Formula & Space group & System & Functional & Result \\
\hline
Ba2YCu4O8 & Cmmm & (110) surface, ending in CuO over O & DFT-r2SCAN & E_surf 1.04 J/m2 \\
magnesium cadmium zinc selenide MgCdZn2Se4 & I-42m, #121 & point defect Cr_Mg & r2SCAN+rVV10 with HSE06 band edges & (+2/+1) defect level above the top of the valence band 0.08 eV; (+2/+1) defect level below the bottom of the conduction band 2.35 eV; (+1/0) defect level above the top of the valence band 1.00 eV; donor ionization energy (+1/0) 1.44 eV; acceptor ionization energy (0/−1) 2.27 eV; (0/−1) defect level below the bottom of the conduction band 0.16 eV \\
O8 Pd1 S2 & C2/m, #12 & (1 1 0) surface, top layer O, then O and S, from the bulk band edges & r2SCAN+rVV10 & E_vac − E_CBM 7.21 eV \\
Cu1 S1 Te1 Y1 & P21/c, #14 & point defect N_S & DFT-HSE06 & acceptor ionization energy (0/−1) 0.01 eV; (0/−1) defect level below the bottom of the conduction band 1.12 eV \\